Simulation summary

When Ag2HgGeSeTe3 (#39) (Cm atomic arrangement with 42% mixed pairs) is calculated with PET-OMat-S (machine-learned potential), the formation energy is -0.14 eV/atom.
We ran r²SCAN on Ga4B2P5Sb (#156) and found that its formation energy is -0.14 eV/atom.